Calculated properties

crystal  symmetry  theory  mixing energy relative to GaAlAs2 and GaAlP2 in the Pmc21 structure [meV per atom]
GaAlAsP  Pmc21  MACE-MPA-0 (machine-learned potential)  3.533